DFT results

crystal; space group; case; theory; bulk elastic modulus [GPa]
orthorhombic Co-Pt compound CoPt3; Cmmm, no. 65; -; LDA; 289
monoclinic Fe-Co-Al compound Fe2Co2Al7; C2/m, no. 12; -; EAM (force field); 87
monoclinic K2TeBr4I2; C2/m, no. 12; -; PET-MAD-S 1.6+D3(BJ) (machine-learned potential); 14
tetragonal Sr-Pt-Cd-Ga compound Sr2PtCd3Ga4; P-4m2, no. 115; fixed Sr2PtZn3Ga4 cell; PBEsol; 107
trigonal titanium carbide Ti3C2; P-3m1, no. 164; -; PBEsol; 167
rhombohedral Po2As2Se; R-3m, no. 166; -; PET-MAD-S 1.6+D3(BJ) (machine-learned potential); 41
tetragonal NaIn3As2Se2; P-4m2, no. 115; -; PBEsol; 40
orthorhombic Ru-Cu-Al compound RuCu3Al8; C222, no. 21; -; MACE-MPA-0 (machine-learned potential); 119